Simulation summary

HCN adsorbed on Si-terminated t-WSi2(112) was studied in RPBE//rev-vdW-DF2 (remark: the same calculation in rev-vdW-DF2 missed its lab check; the surface itself rearranges), where its adsorption energy ΔE_ads (exothermic negative) equals -0.82 eV and its ΔE_form with CH4, NH3 and H2 gases as the energy reference equals 2.38 eV.

Within RPBE//rev-vdW-DF2, cyclo[C(CH2)CHCHCHCH] adsorbed on Sc/Si-terminated ScSi(010) (axes c < a < b) (remark: the same calculation in rev-vdW-DF2 missed its lab check) is found to have an adsorption energy ΔE_ads (exothermic negative) of -2.04 eV and a formation energy (reference species: CH4(g), H2(g)) of 6.40 eV.